DFT results

| formula | case | method | remark | result |
|---|---|---|---|---|
| O vacancy with 2 N in place of 2 O beside it near the interface of amorphous Al$_2$O$_3$ on amorphous In$_3$GaZn$_2$O$_8$ | in the amorphous Al$_2$O$_3$, 0.4 Å away from interface 1 | DFT-r2SCAN | one site in one model; the glass itself may hold the carrier; the same calculation in HSE06 missed its lab check | transition level above valence band of amorphous In3GaZn2O8 (+1/0) 0.91 eV |
| Al substituting for In near the a-HfO$_2$/a-In$_3$GaZn$_2$O$_8$ interface | in the amorphous In$_3$GaZn$_2$O$_8$, 1.5 Å away from interface 1 | HISS | one site in one model; includes a wider rearrangement of the stack; the same calculation in HSE06 missed its lab check | transition level above valence band of amorphous In3GaZn2O8 (+2/0) 1.34 eV |